DFT results

DFT (r2SCAN) run on tetragonal MgAg6Al in P4/mmm finished: heat of formation = -0.08 eV atom⁻¹
DFT (r2SCAN) run on trigonal Sr3Ag2Mg2P4 in P-3m1 finished: heat of formation = -1.01 eV atom⁻¹
DFT (r2SCAN) run on rhombohedral LaCu3 in R-3m finished: heat of formation = -0.14 eV atom⁻¹
DFT (r2SCAN) run on orthorhombic TiNbZn in Imm2 finished: heat of formation = -0.08 eV atom⁻¹
DFT (PBEsol) run on monoclinic Sc3BiAs4O16 in P2 finished: heat of formation = -2.02 eV atom⁻¹
r²SCAN-L run on tetragonal SrCo2Sn2 in I4/mmm (remark: doubtful: it includes the strain energy of another functional's geometry) finished: heat of formation = -0.16 eV atom⁻¹
PET-OMAD-S (machine-learned potential) run on monoclinic ordered K0.5Na0.5InI0.5Br1.5 in Pm finished: heat of formation = -1.14 eV atom⁻¹
MS0 run on tetragonal La3Ga2 in I4/mmm finished: heat of formation = -0.44 eV atom⁻¹